First-principles data

| Crystal | Symmetry | System | Theory | Calculated band gap [eV] |
|---|---|---|---|---|
| Ag$_7$Cu$_5$Sn$_3$Sb | No. 25 | +1.12% [001]/[010] shear strain | LDA | 0.0 |